Simulation summary

crystal  space group  case  functional  remark  surface energy per unit area [J m-2]
Ge5Si3  P-43m  (211) surface  r2SCAN  may be polar  1.31
TiCoGa4Al  P4/mmm  (112) surface, no spin  r²SCAN+rVV10  -  1.38
(102)-oriented tetragonal ordered Mg0.25Cd0.75Te surface  #121  -  r²SCAN+rVV10  -  0.40
(311)-oriented orthorhombic ZrGa2 surface  #65  -  r2SCAN  -  1.39
(201)-oriented orthorhombic Y3Zr2PbSn2 surface  #63  -  r2SCAN  -  1.33
(101)-oriented triclinic Mg5Ta4O15 surface  #1  -  r2SCAN  -  1.21
takedaite (tricalcium borate)  -  (10-14) slab  r2SCAN  -  0.83
Zr3MoSi4O16  Pmm2  (010) surface  r2SCAN  -  1.01